First-principles data

Within r2SCAN+rVV10//rev-vdW-DF2, the reaction CH3CH(CH)NC(CH3)NCH(CH)CH3* → CH3CH(C)NC(CH3)NCH(CH)CH3* + H* on Co(0001) (remark: not checked against measurements; its magnetic state may differ from rev-vdW-DF2's) is found to have a reaction energy relative to isolated adsorbed species, without coadsorbate interactions of 0.47 eV. A F_i center in c-BN (q = +1, without phonon-carrier scattering) was studied in r2SCAN + T-matrix and Boltzmann transport (remark: this method missed its lab check on dopants that give free carriers; the defect's scattering is probably a little low), where its κ_lat(300 K) at a defect concentration of 1×10¹⁷ cm⁻³ equals 813 W m-1 K-1, its phonon heat conductivity for 1 × 10¹⁸ defects per cubic centimetre at 300 K equals 803 W m-1 K-1, its lattice thermal conductivity at 300 K for a defect concentration of 1 × 10¹⁹ cm⁻³ equals 726 W m-1 K-1, its lattice contribution to the thermal conductivity at 300 K with 1 × 10²⁰ defects per cm³ equals 448 W m-1 K-1 and its lattice thermal conductivity at 300 K for a defect concentration of 1 × 10²¹ cm⁻³ equals 171 W m-1 K-1. An O atom (of a hydroxyl; neighbours Zn at 2.03 Å (which has 4 O), Zn at 2.05 Å (4 O), In at 2.47 Å (6 O); H at 0.968 Å; 0.97 Å from the defect) at interstitial H (charge +1; as a hydroxyl; nearest metals Zn at 2.5 Å, Zn at 2.5 Å, In at 2.8 Å, Zn at 3.4 Å and In at 3.5 Å) in low-density amorphous InGaZnO4 (5.53 g/cm³) was studied in HSE06 on r2SCAN geometries (remark: such values missed their lab check; a learned potential made the glass), where its nuclear quadrupole coupling constant C_Q of ¹⁷O equals -6.75 MHz and its η (EFG) equals 0.35. Within r2SCAN ΔSCF on r2SCAN+rVV10 geometries, an O atom (bonded to C, and to 2 Mo of the surface) of intact adsorbed RuCpEt(CO)2 on bare Mo(110) (coverage 0.89 per nm²) (remark: its lab check passed, but had no case like this) is found to have an EB(O 1s) (EF = 0, calibrated to one experimental line) of 531.38 eV. Within CCSD(T)//ωB97X-D3(BJ), the gas-phase electron-impact dissociative ionization e + SiF2Cl2 → SiFCl2⁺ + F + 2e (remark: not checked against measurements) is found to have a 0 K thermochemical threshold energy of 14.95 eV. Within transition-state theory on optB88-vdW//r2SCAN+rVV10, the reaction HfCl4 → HfCl3* + Cl* at a full inhibitor layer of pyridine (bound by pyridine → C5H4N* + H*; 3.8 per nm²), less one molecule per cell, on bare C54-TiSi2(001) slab (1.57 nm² supercell, gas pressure 10 Pa) (remark: not checked against measurements; a higher saddle may lie on the way; the slab has a lower form; with estimated vibrations) is found to have a kB T² d ln k/dT for the reaction from the adsorbed state at 250 °C of 0.61 eV, a log10[k(250 °C)/s⁻¹] for the adsorbed precursor state reacting of 7.3, a log10 of the backward rate constant (s⁻¹) at 250 °C of 12.7 and a base-10 logarithm of the per-site forward rate in s⁻¹ at 250 °C, assuming no reverse reaction of 2.5. Within RPBE-D3//r2SCAN+rVV10, Ta(NtBu)(NEtMe)3 adsorbed on α-cristobalite SiO2(101) with 4.9 single silanols per nm² (coverage 0.61 per nm², intact) (remark: the same calculation in r2SCAN+rVV10 missed its lab check) is found to have an Ead (negative values indicate attraction to the surface) of -1.14 eV. gaseous ZnMe2(PMe3) (name: dimethyl(trimethylphosphine)zinc) was studied in ωB97M-V//ωB97X-D3(BJ), where its P 3p contribution to the orbital from which the electron is removed in vertical ionisation equals 37 %, its C 2p contribution to the orbital from which the electron is removed in vertical ionisation equals 32 %, its P 3s contribution to the orbital from which the electron is removed in vertical ionisation equals 10 %, its H 1s contribution to the orbital from which the electron is removed in vertical ionisation equals 8 %, its Zn 3d contribution to the orbital from which the electron is removed in vertical ionisation equals 5 % and its rms radius of the hole orbital for vertical ionization equals 2.2 Å. Within r2SCAN on HSE06 geometries, the V_Al–V_O center in theta-Al2O3 (#12) (charge 0, spin 1/2, on the Al site with 4 O at a mean 1.77 Å and the O site with 3 Al at a mean 1.83 Å, about Cs symmetry, nucleus: Al with 6 O at 1.85 to 2.04 Å, 1.89 Å from the atom with the most spin, mean of 2 alike) (remark: the isotropic part lacks core polarization) is found to have an a_iso(²⁷Al) of -24.8 MHz and an axial part b of the aluminum-27 hyperfine interaction (A∥ = A_iso + 2b) of 1.06 MHz. Within optB88-vdW//rev-vdW-DF2, the reaction cyclo[CCHCHCHCHCH]* → cyclo[CCCHCHCHCH]* + H* on Mo/N-terminated β-Mo2N(001) (remark: the same calculation in rev-vdW-DF2 missed its lab check) is found to have a transition-state energy relative to the adsorbed reactant of 0.43 eV. Within HISS, F_O in amorphous In-Ga-Zn-O (In:Ga:Zn = 1:3:6) (O site with initial bond lengths O–In = 2.12, 2.29, 2.41 Å and O–Zn = 2.15 Å) (remark: a learned potential made the glass; not checked against measurements; one site in one model) is found to have an incorporation energy of ½F2 into the O vacancy (initial charge 0, final charge +1, Fermi energy at the CBM, negative if exothermic) of -4.43 eV and an incorporation energy of ½F2 into the O vacancy (initial charge +2, final charge +1, Fermi energy at the CBM, negative if exothermic) of -4.74 eV. An O atom (bonded to 3 Al at 1.79 to 1.83 Å; 3.0 Å from the defect's centre; 2.3 Å into the amorphous Al2O3 from the interface) at an O dangling bond (backed by one Al) (charge +1; 0.2 Å into the amorphous Al2O3 from the interface) in a stack of a-Al2O3/1L-MoS2 heterostructure was studied in r2SCAN ΔSCF on HSE06+D3(BJ) geometries (remark: atoms' shifts narrowly missed their lab check; one small model of the interface; atoms move off their sites), where its O 1s chemical shift from the average binding energy in the bulk-like region of the amorphous Al2O3 in the absence of the defect equals 1.41 eV. Within scalar-relativistic r2SCAN, an isolated neutral Ge–W atom pair (lowest state identified, atoms colliding head-on, vs. initial relative kinetic energy) (remark: not checked against measurements) is found to have a distance of closest approach at 300 eV of 0.890 Å, a distance of closest approach at 1000 eV of 0.664 Å and a distance of closest approach at 3000 eV of 0.4896 Å. gaseous MoCl3(OtBu) (name: (tert-butoxo)trichloromolybdenum) was studied in ωB97X-D3(BJ), where its maximum Cl-Mo-O angle equals 117 °. Within rev-vdW-DF2//r2SCAN+rVV10, hydroxylated monoclinic HfO2(-111) (2.3 terminal OH and 2.3 bridging OH per nm²) with adsorbed CO2 (associative (non-dissociative) adsorption at 0.76 nm⁻²) (remark: not checked against measurements; at best metastable, as a reacted form is lower in r2SCAN+rVV10) is found to have an Ead (negative values indicate attraction to the surface) of -0.70 eV. A Pd_Ga center in wurtzite GaN (#186) was studied in DD-RSH-CAM (remark: a charge may not be stable), where its maximum stable charge state, q_max equals 2 e and its lowest stable charge state q equals -2 e. Within r2SCAN+rVV10, free-standing ML SnO containing a same-plane V_OV_O divacancy (remark: not checked against measurements) is found to have a neutral defect formation energy referenced to O2 gas of 8.34 eV, a formation energy of the neutral defect under Sn-rich conditions of 3.08 eV and a formation energy of the neutral defect under O-rich conditions of 8.34 eV. A Hf atom (bonded to 5 O at 1.93 to 2.43 Å and 1 S at 2.94 Å; 1.4 Å into the amorphous HfO2 from the interface) in a stack of a-HfO2/1L-WS2 heterostructure was studied in HSE06 on HSE06+D3(BJ) geometries (remark: one small model of the interface), where its ground-state IAO charge of Hf equals 1.48 e. Ag on Si's site in beta-Si3N4 (P63/m) (in its lowest form at each charge) was studied in HSE (remark: the supercell may bias an open shell's anisotropy; not checked against measurements), where its (-1/-2) charge transition level above the VBM at -1.5% hydrostatic volume change equals 1.948 eV, its (-1/-2) charge transition level above the VBM at +1.5% hydrostatic volume change equals 1.859 eV, its CTL (-1/-2) referenced to the valence band edge, -2% in-plane biaxial strain on (001) equals 2.086 eV, its CTL (-1/-2) referenced to the valence band edge, +2% in-plane biaxial strain on (001) equals 1.723 eV, its thermodynamic transition level (-1/-2) relative to the valence band maximum, uniaxial stress along [100] giving -1% strain, energetically preferred orientation equals 1.895 eV and its thermodynamic transition level (-1/-2) relative to the valence band maximum, uniaxial stress along [100] giving +1% strain, energetically preferred orientation equals 1.843 eV. SiHOC(CH3)(CHC(CH3)(O)) on Ir(211) was studied in rev-vdW-DF2, where its shortest O-Ir distance (adsorbate O, surface Ir) equals 2.09 Å, its shortest C-Ir distance (adsorbate C, surface Ir) equals 2.16 Å, its shortest Si-Ir distance (adsorbate Si, surface Ir) equals 2.34 Å, its maximum C-C bond length within the adsorbate equals 1.51 Å, its longest carbon-oxygen bond length in the adsorbate equals 1.40 Å and its length of the O–Si bond in the adsorbed state equals 1.68 Å. Within HSE06 on r2SCAN+rVV10 geometries, a free-standing (011) film of 7 cation layers cut from non-polar orthorhombic (Pbcn) ZrO2 (indexed on a 5.0 × 5.6 × 5.2 Å cell, bare) (remark: not checked against measurements) is found to have a polymorph energy of the bulk from which the slab was cut, measured from the monoclinic (P21/c) bulk of 112.1 meV per cation. Rh(CH2CHCH2)3* dissociation into Rh(CH2CHCH2)2* and CH2CHCH2* on Rh(111) with 3.8 preadsorbed NH per nm² (1.57 nm² surface supercell) was studied in harmonic transition-state theory on RPBE//rev-vdW-DF2 (remark: only an estimate, as no saddle converged; may be too fast, as any rise to the separated fragments isn't counted; the reactant is unbound in this method, so this means little), where its base-10 logarithm of the forward reaction rate constant in s⁻¹ at 200 °C equals 7.0, its base-10 logarithm of the forward reaction rate constant in s⁻¹ at 300 °C equals 8.1 and its base-10 logarithm of the forward reaction rate constant in s⁻¹ at 400 °C equals 8.8. A Si atom (in C8H20N2Si; bonded to 2 N, and to 2 Ru of the surface) of reacted SiH2(NEt2)2 (split into C8H20N2Si (on Ru) and 2 × H (on Ru)) on clean Ru(0001) surface (surface coverage 0.63 nm⁻²) was studied in r2SCAN ΔSCF on r2SCAN+rVV10 geometries (remark: its lab check passed, but had no case like this; other products may be lower), where its EB(Si 2p3/2) (EF = 0, calibrated to one experimental line) equals 100.26 eV. Within LC-ωPBE-D3(BJ)/SMD//B3LYP-D4, the oxidative attack of aqueous HO2⁻ on the Si–Ge bond of the SiH(GeH3)(OH)–GeH3 cluster model of SiGe (with 3 extra water molecules treated explicitly, 1 mol L⁻¹ etchant, oxidation via a multistep mechanism) (remark: this method missed its lab check; ωB97M-V's barriers for Ge and SiGe are far above those from measured etch rates) is found to have a free energy of activation ΔG_act (25 °C, max. rise from reactants or any prior minimum) of 54.3 kJ mol⁻¹ and a log10 of the Eyring rate constant per bond (s⁻¹) at 25 °C and 1 M etchant of 3.3. Within LAK with a full core hole on r2SCAN geometries, an O atom (neighbours Zn at 1.98 Å (which has 5 O), In at 2.13 Å (4 O), In at 2.16 Å (6 O), In at 2.22 Å (6 O); 2.96 Å from the defect) at an O vacancy (charge 0; the missing O was bonded to 2 In, 1 Ga and 1 Zn; nearest metals Ga at 1.3 Å, In at 2.0 Å, In at 2.4 Å, Zn at 2.5 Å and In at 3.5 Å) in non-crystalline In–Ga–Zn oxide with [In]:[Ga]:[Zn] = 4:1:1 (1 eV smearing, energy calibration from the experimental ZnO peak position) (remark: not checked against measurements; a learned potential made the glass) is found to have an O K-edge XANES peak height (absolute cross section, peak 1 of 5) of 0.69 Mb, a cross section at the 2nd of 5 maxima in the O K-edge NEXAFS of 0.84 Mb, an O K-edge XANES peak cross-section (peak 3 of 5) of 0.75 Mb, an O K-edge XAS intensity at the top of peak 4 of 5 (as a cross section) of 0.64 Mb and an O K-edge XAS intensity at the top of peak 5 of 5 (as a cross section) of 0.48 Mb. The C_Si–Pt_Si center in c-Si (charge 0, atom: Si with 3 Si at 2.36 to 2.39 Å and 1 Pt at 2.38 Å, 2.4 Å from the defect) was studied in r2SCAN ΔSCF (remark: such values missed their lab check; one k-point can split like atoms by about 0.3 eV; the frozen core may make Si's shifts 10 to 20% too large), where its Si 2p BE shift vs. pristine crystal equals 0.32 eV, its Si 2p initial-state CLS vs. defect-free bulk equals 0.47 eV and its final-state contribution to the Si 2p core-level shift relative to the perfect crystal equals -0.15 eV. Within rev-vdW-DF2, MeSO3H adsorbed on TiN(111), with a full layer of O in the places of the next N, and H on one O in three (associative (non-dissociative) adsorption at 1.08 nm⁻²) (remark: not checked against measurements; an idealized termination; at best metastable, as a reacted form is lower in r2SCAN+rVV10) is found to have an Ead (negative values indicate attraction to the surface) of -1.06 eV. the reaction SiBr3CH3* → SiBr2CH3* + Br* on Si-terminated TaSi2(10-12) was studied in harmonic transition-state theory on optB88-vdW//rev-vdW-DF2 (remark: the same calculation in rev-vdW-DF2 missed its lab check on barriers), where its base-10 logarithm of the forward reaction rate constant in s⁻¹ at 200 °C equals 7.4, its base-10 logarithm of the forward reaction rate constant in s⁻¹ at 300 °C equals 8.3, its base-10 logarithm of the forward reaction rate constant in s⁻¹ at 400 °C equals 8.9, its 300 °C reverse rate constant per site at unit coverages, log10(k/s⁻¹) equals -0.2 and its base-10 logarithm of the reactive sticking coefficient at 300 °C equals -3.4. an O vacancy near the interface of amorphous Al2O3 on cubic bixbyite In2O3(001) (7.2 Å into the bixbyite In2O3 from interface 2, total charge +1, reaction: H in the O vacancy → the vacancy + H on a nearby anion) was studied in HISS + transition-state theory with a kT/h prefactor (remark: one path at one site in one model; may include a change elsewhere in the stack; not checked against measurements), where its base-10 logarithm of the zero-point-corrected forward rate in s⁻¹ at 125 °C equals -8.9, its base-10 logarithm of the zero-point-corrected forward rate in s⁻¹ at 400 °C equals 0.2, its zero-point-corrected log10 of the reverse reaction rate in s⁻¹ at 125 °C equals 6.5 and its zero-point-corrected log10 of the reverse reaction rate in s⁻¹ at 400 °C equals 9.3. The initial uptake of tetrakis(dimethylamido)hafnium after the inhibitor acetylacetone (enol) (100 Pa; a layer with a one-molecule gap in each cell wherever it stays) on bare C54-TiSi2(001) vs. a-HfO2 (6.7 OH/nm²) (precursor pressure at the surface 10 Pa) was studied in transition-state theory on r2SCAN+rVV10 (no better than guessing on published processes) (remark: this method missed its lab check on sticking probabilities; first steps on ideal surfaces, not a film's selectivity; one patch of a glass that a learned potential made; the limits are for a further step that takes 1 s or no time; the slab has a lower form; this approach missed its lab check on selectivity; uptake on HfO2 is rough; uptake on TiSi2(001) may be too low), where its lower-bound estimate of the decadic logarithm of the uptake-rate ratio of TiSi2(001) to HfO2 at 150 °C equals 7.3 and its upper estimate of the log10 relative uptake rate, TiSi2 (001) versus HfO2, at 150 °C equals 18.0. Within ωB97X-D3(BJ), gaseous Sc(MeCp)3 (name: tris(methylcyclopentadienyl)scandium) is found to have a Hirshfeld charge on Sc of 0.42 e and a Hirshfeld charge on each methylcyclopentadienyl ligand of -0.14 e. Within CCSD(T)//ωB97X-D3(BJ), Br atom loss from gaseous CClBr3 to form CClBr2 (remark: not checked against measurements) is found to have a BDE at 0 K of 2.26 eV.